tetragonal Cu24Ti4Mo3ReSe32 [I-42m, tetragonal] by DFT-r2SCAN => volume 22.0 Å³ per atom
rhombohedral CaIn2Se4 [R-3m, rhombohedral] by r²SCAN+rVV10 => volume 29.1 Å³ per atom